DFT results

r2SCAN meta-GGA gives Fe3Si4 (space group C2/m, monoclinic) (spins ferromagnetic) a density of electronic states g(E) within roughly 0.4 eV on either side of the Fermi level of 0.475 states/eV per atom, a spin polarisation in the vicinity of the Fermi level of -23.16 % and a maximum site-projected spin moment of 1.915 μ_B.

DFT (PBEsol) gives Ni2AgS4 (space group P2/m) (-2.4% biaxial strain in the (001) plane, other dimensions held) a density of electronic states g(E) within roughly 0.4 eV on either side of the Fermi level of 0.401 states/eV per atom, an elastic strain energy of 13.59 meV per atom and an average in-plane normal stress (+ tensile, − compressive) of -5.539 GPa.

DFT (PBEsol) gives C4Ge5Si7 (space group Pm, monoclinic) (+2% uniaxial strain along [001], other dimensions held) a density of electronic states g(E) within roughly 0.4 eV on either side of the Fermi level of 0.125 states/eV per atom, an elastic strain energy of 3.642 meV per atom and a tension-positive uniaxial stress of 4.007 GPa.

DFT (PBEsol) gives SiTe2 (space group Pa-3) (-1.6% uniaxial strain along [111]) a density of electronic states g(E) within roughly 0.4 eV on either side of the Fermi level of 0.554 states/eV per atom.

r2SCAN+rVV10 predicts that Se8TaZr3 (space group C2/m, monoclinic) has a density of electronic states g(E) within roughly 0.4 eV on either side of the Fermi level of 0.322 states/eV per atom and an energy relative to the R-3m ordering of -0.011 meV per atom.

MS-B86bl predicts that CaIn5O8 (space group F-43m, cubic) (at 15 GPa) has a density of electronic states g(E) within roughly 0.4 eV on either side of the Fermi level of 0.079 states/eV per atom.

DFT-LDA gives Cr4InNiSe8 (space group F-43m, cubic) (+2.25% uniaxial strain along [001]) (remark: doubtful) a density of electronic states g(E) within roughly 0.4 eV on either side of the Fermi level of 0.481 states/eV per atom, a spin polarisation in the vicinity of the Fermi level of 63.46 % and a maximum site-projected spin moment of 2.920 μ_B.

vdW-DF predicts that NiPt5Sb (space group P4/mmm, tetragonal) has a density of electronic states g(E) within roughly 0.4 eV on either side of the Fermi level of 1.037 states/eV per atom and a maximum site-projected spin moment of 0.633 μ_B.

DFT (PBEsol) predicts that Cd7S3SeTe3 (space group R3m, rhombohedral) has a density of electronic states g(E) within roughly 0.4 eV on either side of the Fermi level of 0.233 states/eV per atom.

TM predicts that Se7Ta2TeZr2 (space group Pm, monoclinic) has a density of electronic states g(E) within roughly 0.4 eV on either side of the Fermi level of 0.420 states/eV per atom.

TPSS predicts that Ge6Ni7Zr4 (space group Im-3m, cubic) has a density of electronic states g(E) within roughly 0.4 eV on either side of the Fermi level of 0.768 states/eV per atom.

DFT-LDA gives As2GeZn (space group Ama2, orthorhombic) a density of electronic states g(E) within roughly 0.4 eV on either side of the Fermi level of 0.123 states/eV per atom.